{"formula": "rhombohedral KIn2PuCl6", "sg": "No. 146", "xc": "r²SCAN+rVV10 shifted to the HSE06 gap", "optical absorption edge at 1 μm⁻¹ (direct transitions only) [eV]": 4.69, "calculated onset energy in excess of the band gap Eg [eV]": 1.22, "optical absorption edge at 10 μm⁻¹ (direct transitions only) [eV]": 6.09, "direct optical absorption coefficient α at λ = 589 nm [per μm]": 0.00, "ideal solar cell efficiency for a 0.5 μm thick absorber with direct absorption only [%]": 0.1}
{"formula": "K2(SH)I", "sg": "P21/m", "xc": "r²SCAN+rVV10", "magnitude of the S quadrupole coupling constant [MHz]": 32.5, "highest NQR transition frequency for S [MHz]": 16.2, "EFG Vzz (I) [×10²¹ V/m²]": -1.64, "η of the EFG at I": 0.13, "magnitude of the I quadrupole coupling constant [MHz]": 27.2, "highest NQR transition frequency for I [MHz]": 8.15}
{"formula": "tetragonal Pd2NbGa", "sg": "No. 123", "xc": "r²SCAN", "mean atoms-in-molecules (AIM) charge on Pd [e]": -0.75, "mean atoms-in-molecules (AIM) charge on Nb [e]": 0.93, "mean atoms-in-molecules (AIM) charge on Ga [e]": 0.57}
{"formula": "tetragonal Sr2CaPd4Sb3", "sg": "No. 115", "case": "121Sb Mössbauer resonance", "xc": "r²SCAN", "⟨δ⟩ relative to InSb [mm/s]": 1.52}
{"formula": "RbKNiBr4", "sg": "P21/m", "xc": "r²SCAN+U+rVV10", "mean Ni spin magnetic moment including the spin polarization it induces [μB]": 2}
{"formula": "monoclinic IrBrCl6", "sg": "No. 15", "xc": "r²SCAN+rVV10 shifted to the HSE06 gap", "calculated onset energy in excess of the band gap Eg [eV]": 0.07, "optical absorption edge at 10 μm⁻¹ (direct transitions only) [eV]": 0.95, "direct optical absorption coefficient α at λ = 589 nm [per μm]": 29, "ideal solar cell efficiency for a 0.5 μm thick absorber with direct absorption only [%]": 28.0}
{"formula": "trigonal K3Ti2NbO8", "sg": "No. 164", "xc": "r²SCAN", "effective mass of holes in the a–b plane [mₑ]": 2.3, "hole mass parallel to the c-axis [mₑ]": 2.6}
{"formula": "tetragonal La2ScPd9", "sg": "No. 123", "xc": "r²SCAN", "G [GPa]": 49.3, "modulus of elasticity [GPa]": 131, "Poisson ratio (ν)": 0.33, "crystallographic density Dx [g/cm3]": 10.1, "bulk modulus [GPa]": 129, "elastic anisotropy index Aᵁ": 0.10}
{"formula": "trigonal Cs3Ag2ScCl8", "sg": "No. 164", "xc": "r²SCAN+rVV10", "electron effective mass m* [mₑ]": 19.00}
{"formula": "monoclinic chromium niobate", "sg": "No. 12", "xc": "r²SCAN+U", "electron effective mass m* [mₑ]": 1.90}
{"formula": "tetragonal LaRhCuSn2", "sg": "No. 129", "xc": "r²SCAN", "V/N [Å^3/atom]": 21.5}
{"formula": "hexagonal SrPd6Si4", "sg": "No. 187", "xc": "r²SCAN", "EFG Vzz (Sr) [×10²¹ V/m²]": -2.56, "η of the EFG at Sr": 0.00, "magnitude of the Sr quadrupole coupling constant [MHz]": 18.8, "highest NQR transition frequency for Sr [MHz]": 3.14}
{"formula": "orthorhombic CsLuZnS3", "sg": "No. 63", "xc": "r²SCAN+rVV10", "average volume of cesium atoms by Bader partitioning [Å^3]": 35.9, "average volume of lutetium atoms by Bader partitioning [Å^3]": 13.6, "average volume of zinc atoms by Bader partitioning [Å^3]": 12.6, "average volume of sulfur atoms by Bader partitioning [Å^3]": 30.9}
{"formula": "monoclinic TiMn4Ga", "sg": "No. 12", "xc": "r²SCAN", "magnitude of the Ga quadrupole coupling constant [MHz]": 10.9, "highest NQR transition frequency for Ga [MHz]": 5.76}
{"formula": "tetragonal Cu15InAl4", "sg": "No. 123", "xc": "r²SCAN", "σ_abs/V for a small spherical nanoparticle in water at λ = 400–700 nm [μm²/μm³]": 24, "σ_abs/V for a small spherical nanoparticle in water at λ = 700–1350 nm [μm²/μm³]": 0.79}
{"formula": "tetragonal Ta5Nb2", "sg": "No. 139", "xc": "r²SCAN", "average volume of tantalum atoms by Bader partitioning [Å^3]": 18.2, "average volume of niobium atoms by Bader partitioning [Å^3]": 17.5}